Calculated properties

gas-phase reaction ZrCp(NH2)3 → ZrCp(NH2)2 + NH2 / PBE0-D3(BJ) (remark: not checked against measurements) / bond dissociation enthalpy, ΔH_298: 382.2 kJ mol⁻¹ / ΔS_rxn at 298 K and 1 bar: 171 J/(mol K)
gas-phase dissociation ZnCpMe → ZnMe + Cp / ωB97M-V//ωB97X-D3(BJ) (remark: not checked against measurements) / D_0: 3.09 eV
amorphous Ta₂O₅ surface with an OH density of 4.7 nm⁻², tricarbonyl(trimethylenemethane)ruthenium adsorbed on a full inhibitor layer of bis(dimethylamino)dimethylsilane (bound by SiMe2(NMe2)2 + H* → SiC4H12N* + C2H7N; 3.1 per nm²), less one molecule per cell,, slab cell with a surface area of 1.27 nm² / transition-state theory on optB88-vdW//r2SCAN+rVV10 (remark: not checked against measurements; one patch of a glass that a learned potential made; the slab has a lower form; with estimated vibrations) / base-10 logarithm of the rate constant for desorption of the intact molecule in s⁻¹ at 150 °C: 10.6 / base-10 logarithm of the rate constant for desorption of the intact molecule in s⁻¹ at 250 °C: 11.9 / base-10 logarithm of the rate constant for desorption of the intact molecule in s⁻¹ at 350 °C: 12.8
P42/nmc tetragonal ZrO₂:(La,F), La on 6.25% of cation sites, F on 3.12% of anion sites, stress-free, Zr₃₀La₂O₆₂F₂ SQS supercell, one configuration / PBEsol (remark: the same calculation in r2SCAN+rVV10 missed its lab check) / orientationally averaged static dielectric constant, clamped cell: 50.7 / minimum principal value of the static relative permittivity tensor at fixed strain: 21.6 / middle eigenvalue of the static dielectric tensor at fixed strain: 61.7 / largest principal static dielectric constant at fixed strain: 68.9
TiSi2 (space group Fddd), cleavage on the (110) plane, C54 structure, axes b < a < c, cut between atomic planes 0.72 Å apart, with Si outermost on both sides / r2SCAN (remark: r2SCAN probably overstates the clean faces' magnetism) / cohesive stress at a rigid separation of 0.15 Å: 14.6 GPa / cohesive stress at a rigid separation of 0.3 Å: 23.6 GPa / cohesive stress at a rigid separation of 0.45 Å: 28.6 GPa / cohesive stress at a rigid separation of 0.6 Å: 30.7 GPa / cohesive stress at a rigid separation of 0.68 Å: 30.9 GPa / cohesive stress at a rigid separation of 0.8 Å: 30.5 GPa
aluminum-doped ZrO₂, monoclinic P21/c polymorph, 6.25% cation-site substitution, 1.56% of O sites vacant as compensation, epitaxial constraint: polar phase (001), biaxial strain -1%, orientation of lowest energy for this phase, 1 SQS, Zr₃₀Al₂O₆₃ / r2SCAN+rVV10 / mean Bader net atomic charge on aluminum: 2.59 e / mean Bader net atomic charge on zirconium: 2.68 e / mean Bader net atomic charge on oxygen: -1.36 e
bare Ru(0001), C atom (in CH3AlCl; bonded to 3 H and Al) of reacted AlMeCl2 (split into CH3AlCl (on Ru) and Cl (on Ru)), coverage 0.99 per nm² / PBEsol ΔSCF on r2SCAN+rVV10 geometries (remark: its lab check passed, but had no case like this; other products may be lower) / C 1s XPS peak position on a Fermi-referenced binding-energy scale calibrated with one measured line: 283.04 eV
NH₃ + O → NH₂ + OH reaction with all species adsorbed on Al/Ir-terminated IrAl(110) / RPBE//rev-vdW-DF2 (remark: not checked against measurements) / energy change of the surface reaction, each species adsorbed on its own: 0.31 eV
the reaction SiCl3N(CH3)2* → N(CH3)2* + SiCl3* on Ru/Si-terminated CsCl-type RuSi(110) / RPBE//rev-vdW-DF2 (remark: only an estimate, as no saddle converged; the reactant is unbound in this method, so this means little) / E_a from the adsorbed reactant: 1.66 eV
gas-phase dissociative electron attachment e⁻ + AlEtCl2 → AlEtCl + Cl⁻ / r2SCAN-D4//ωB97X-D3(BJ) (remark: not checked against measurements) / thermochemical onset at 0 K: 1.45 eV
bcc Mo(110) / MnP-type PtSi(010) junction, written bottom/top, 14:3 surface unit cells matched, mismatch strain up to 2.1%, each crystal twisted by 6° from the previous one (close-packed rows) / r2SCAN (remark: an idealized interface) / areal Bader charge density of the bottom Mo: 2.9 e/nm² / upper-PtSi net Bader charge per unit area: -2.9 e/nm²
α-AlF3(01-12) at its fivefold site, ligand transfer F* + HCOOH → HCOO* + HF, which hands HCOO to a top Al atom (originally bonded to 5 F), 1.92 nm² cell / HSE06-D3(BJ)//r2SCAN+rVV10 (remark: r2SCAN+rVV10 missed its lab check on barriers; a lower path may exist) / activation energy from the adsorbed state: 1.78 eV / transition state energy with respect to the separated reactants: -0.24 eV / reverse activation barrier relative to the adsorbed products: 1.63 eV